Calculations on C11H17N3O4S (space group P-1) with r²SCAN+rVV10 yield a hole effective mass at 11° from the b axis of 7.4 m0, a hole effective mass mh* at 30° from the (100) normal of 24 m0 and a hole eff. mass (16° from ab-plane normal) of 37 m0. Calculations on Pb2PuO5 (space group C2/m) with r2SCAN yield a mh* (∥ b) of 25 m0.